Q: What does DFT (r2SCAN) give for BiCa2Sb2 (No. 71)?
A: The V/N is 30.5 Å³ per atom.

Q: What does r2SCAN+D3(BJ) give for ordered Na0.5Li0.5CaAs0.5P0.5 (No. 25) (SL with (m, n) = (1, 1))?
A: The V/N is 24.6 Å³ per atom.

Task: estimate the DFT (r2SCAN) result for Cu3Fe2 (No. 139).
Answer: V/N 11.7 Å³ per atom

Q: What does DFT (r2SCAN) give for Au2InSb (No. 166)?
A: The V/N is 22.9 Å³ per atom.

Q: What does DFT (r2SCAN) give for ordered Zn0.25Cd0.75AlAsO (No. 1)?
A: The V/N is 18.1 Å³ per atom.

Q: What does LAK give for Li3Te4V (No. 215)?
A: The V/N is 35.9 Å³ per atom.

Task: estimate the hybrid DFT (HSE06) result for CuGa2Zr (No. 129).
Answer: V/N 16.7 Å³ per atom

Q: What does BEEF-vdW give for Si2Y3 (No. 127)?
A: The V/N is 23.6 Å³ per atom.